First-principles data

According to DFT-r2SCAN, Al1 Cu1 Pt6 [P4/mmm] has an absorption of a small sphere in water (400 to 700 nm) of 14 μm²/μm³ and an absorption of a small sphere in water (700 to 1350 nm) of 3.8 μm²/μm³.
According to r2SCAN+U, F6 K3 Mn1 [P21/c] has an elastic constant (C44) of 15.5 GPa, an elastic constant (C55) of 8.1 GPa, an elastic constant (C66) of 19.4 GPa, an elastic constant (C15) of -6.0 GPa, an elastic constant (C25) of 2.2 GPa and an elastic constant (C35) of 2.1 GPa.